[PBEsol (partly with r²SCAN force constants) + T-matrix] diamond (carbon), Pd on a lattice site (Pd_C), charge state +1, 1 unpaired electron (remark: not checked against measurements; leaves out scattering by the defect's spin or reorientation; rough, as its spin state depends on the k-points): minimum resonant phonon-scattering frequency, sharp or broad, from the phase shifts δ(ω) = 3.7 THz
[r²SCAN + T-matrix] 3C-carborundum in F-43m, No. 216, W replacing Si (W_Si), charge state +1, 1 unpaired electron (remark: not checked against measurements; the defect's scattering is probably a little low; a charged defect's resonance can depend on the cell's size; leaves out scattering by the defect's spin or reorientation; the force constants are rough): minimum resonant phonon-scattering frequency, sharp or broad, from the phase shifts δ(ω) = 3.4 THz
[r²SCAN + T-matrix] MgO in Fm-3m, La on Mg's site, charge +1 (remark: not checked against measurements; the defect's scattering is probably a little low; a charged defect's resonance can depend on the cell's size): minimum resonant phonon-scattering frequency, sharp or broad, from the phase shifts δ(ω) = 3.8 THz
[HSE06 (partly with r²SCAN force constants) + T-matrix] wurtzite AlN in P63mc, interstitial O, charge -2 (remark: not checked against measurements; the defect's scattering is probably a little low; a charged defect's resonance can depend on the cell's size): minimum resonant phonon-scattering frequency, sharp or broad, from the phase shifts δ(ω) = 4.9 THz
[PBEsol (partly with r²SCAN force constants) + T-matrix] diamond cubic Si in Fd-3m, Mn on Si's site, charge +1, 2 unpaired electrons (remark: not checked against measurements; leaves out scattering by the defect's spin or reorientation; from a small supercell, whose images affect the defect strongly; sensitive to a small gap between the defect's levels): minimum resonant phonon-scattering frequency, sharp or broad, from the phase shifts δ(ω) = 2.6 THz
[r²SCAN + T-matrix] GaN (gallium mononitride), Au replacing Ga (Au_Ga), q = +1, 3 unpaired spins (remark: not checked against measurements; the defect's scattering is probably a little low; a charged defect's resonance can depend on the cell's size; leaves out scattering by the defect's spin or reorientation): minimum resonant phonon-scattering frequency, sharp or broad, from the phase shifts δ(ω) = 2.2 THz